Simulation summary

a-In-Zn-O (cation ratio In:Zn = 1:5), O atom (bonded to 2 In and 2 Zn; 3.15 Å from the defect) at interstitial H (charge -1; as H on metal; nearest metals Zn at 1.6 Å, In at 1.9 Å, Zn at 2.2 Å, Zn at 3.1 Å and In at 3.2 Å) / r2SCAN (remark: not checked against measurements; a learned potential made the glass; usually not the lowest form at this charge; includes a lasting rearrangement of the glass; without the cell's charged background, about 0.2 eV higher per unit of positive charge; with the core hole its sign may differ) / initial-state O 1s core-level shift (CLS) from the mean O binding energy in the defect-free film: 0.18 eV / defect-induced initial-state shift in the O 1s binding energy of the same atom: 0.14 eV
a-In-Ga-O (cation ratio In:Ga = 1:2), O atom (bonded to 2 In and 1 Ga; 3.46 Å from the defect) at interstitial H (charge -1; as a hydroxyl; nearest metals Ga at 2.4 Å, Ga at 2.6 Å, In at 2.6 Å, Ga at 2.7 Å and In at 3.0 Å) / LAK on r2SCAN geometries (remark: such values missed their lab check; a learned potential made the glass; metals trap two of the electrons, and in HSE06 such forms are almost never as stable as charge +1) / oxygen-17 quadrupolar coupling C_Q: 4.23 MHz
HfZrO4 in Pc, Ti on Hf's site next to interstitial H, polar orthorhombic phase, Hf and Zr in alternate (001) planes, charge 0, C1 symmetry, local vibrational mode: the highest of 3, mainly a stretch of O-H / r2SCAN / ν_anh(0→1) of the uncoupled mode: 3443 cm^-1 / anharmonic first-overtone frequency: 6706 cm^-1 / anharmonic fundamental wavenumber with deuterium substituted for hydrogen: 2539 cm^-1 / anharmonic isotopic frequency ratio ν_H/ν_D: 1.356 / relative anharmonic correction to the harmonic frequency: -4.8 %
polar orthorhombic (Pca21) ZrO2 with Zn on 3.12% of the cation sites and compensating vacancies on 1.56% of the O sites, film orientation (001), biaxial strain 0%, one Zr31ZnO63 SQS, switching path: uniform, via Pbcm, oxygen through the cation planes / LDA (remark: not checked against measurements) / energy barrier for polarization reversal: 125.8 meV per formula unit / energy difference between the reversed and initial states at fixed dopant positions: 0.0 meV per formula unit / P_s along c (ΔP/2): 65.9 μC/cm2
amorphous phase of In-Ga-Zn-O with 4:1:1 cation stoichiometry, metal atom (of those within 4 Å) whose 1s level changes most at interstitial H (charge +1) / LAK on r2SCAN geometries (remark: such values missed their lab check; a learned potential made the glass; some sites include a lasting rearrangement of the glass) / mean absolute ⁶⁷Zn NQCC (C_Q) across 4 sites where that atom is Zn: 23.7 MHz / min abs(C_Q) of ⁶⁷Zn over 4 sites where the atom is Zn: 15.0 MHz / ⁶⁷Zn NMR quadrupolar coupling magnitude abs(C_Q), highest of 4 Zn sites: 28.8 MHz / 1σ spread in the magnitude of C_Q(⁶⁷Zn) across 4 Zn sites: 6.1 MHz
a-Ga-Zn-O (cation ratio Ga:Zn = 1:2), Ga atom (bonded to 5 O; 3.40 Å from the defect) at an O vacancy holding one H (charge +1; as H on metal; the missing O was bonded to 4 Zn; nearest metals Zn at 1.7 Å, Zn at 2.0 Å, Zn at 2.2 Å, Zn at 2.7 Å and Zn at 3.2 Å) / r2SCAN (remark: such values missed their lab check; a learned potential made the glass) / C_Q(⁷¹Ga): 22.9 MHz / EFG asymmetry parameter η: 0.63
chlorinated monoclinic HfO2(-111) surface at a Cl coverage of 9.2 nm⁻², reaction Hf(OH)4* → Hf vacancy + Hf(OH)4(g) at a top Hf atom (originally bonded to 4 O and 3 Cl), lateral cell area of 1.31 nm² / RPBE//r2SCAN+rVV10 (remark: not checked against measurements; a state may be metastable; includes the strain of a crowded layer; may include a rearrangement of the surface) / etch product desorption energy: 1.88 eV
wurtzite-phase CdS (P6_3mc) with an Al concentration of 5.5×10²⁰ cm⁻³ (2.78% of the Cd sites), neutral dopants in a periodic supercell, lattice constants fixed at the undoped r2SCAN+rVV10 values, without SOC / LAK on r2SCAN geometries (remark: not checked against measurements) / impurity scattering potential for electrons (rms matrix element times cell volume) at q = 0.47 Å⁻¹ and 0.85 eV from the conduction band edge: 60 eV Å³